When orthorhombic RuCoNi2 (space group Imm2) (uniaxial [001] strain of -0.75%) is calculated with DFT-r2SCAN, the magnetic moment per atom is 1.0 μ_B/atom. We ran DFT-PBEsol on Zr4TiTaN6 (space group Amm2) (+2% biaxial strain in the (100) plane) and found that its density of states N(E) averaged over approximately E_F ± 0.4 eV is 0.320 states/eV per atom, its strain energy E_s is 15.76 meV per atom and its mean biaxial stress (tension positive) is 11.27 GPa. When hexagonal LiBa2AgP2 (space group P-6m2) is calculated with DFT-r2SCAN, the average volume per atom is 26 A^3/atom. We ran r2SCAN+D4 on monoclinic C7H3F2As (space group P2_1/m) and found that its average volume per atom is 13 A^3/atom. When monoclinic LiAg2VS3Se (space group Cm) is calculated with vdW-DF3-opt2, the direction-averaged hole mass m_h (harmonic mean) is 0.723 m_e. We ran DFT-r2SCAN on tetragonal Rb2MoOCl5 (space group I4mm) and found that its direction-averaged hole mass m_h (harmonic mean) is 2.354 m_e and its maximum local spin moment is 0.877 μ_B. When Ag2TiS3 (space group Cmc21) is calculated with PET-OMat-S (machine-learned potential), the average volume per atom is 23 A^3/atom. We ran OFR2 on bismuthinite (Bi2S3) (at 4 GPa) and found that its calculated minimum direct band gap is 1.230 eV. In the lab, Bi2S3 (Pnma) shows a smallest direct gap of 1.7 eV (electrodeposited film).